Task: estimate the HISS result for Sr2ScNbO6 (C2/m).
Answer: calculated Eg^dir 5.348 eV

Task: estimate the HISS result for In₃NaP₂Te₂ (P-4m2) (-3% biaxial strain in (001), no Poisson relaxation).
Answer: calculated Eg^dir 1.806 eV, strain energy per atom 18.33 meV/atom and average in-plane stress (tensile positive) -3.390 GPa

Q: What does N12-SX give for TiMgSe₃ (R-3)?
A: The calculated Eg^dir is 1.472 eV.

Q: What does GW (G0W0 from PBE) give for Al₂InP₂As (I-4m2)?
A: The calculated Eg^dir is 2.468 eV.